{"compound": "orthorhombic Ti5Ru6Zn", "space_group": "#71", "method": "DFT (r2SCAN)", "bulk modulus [GPa]": 226}
{"compound": "tetragonal La6MgZn", "space_group": "#139", "method": "DFT (r2SCAN)", "bulk modulus [GPa]": 31}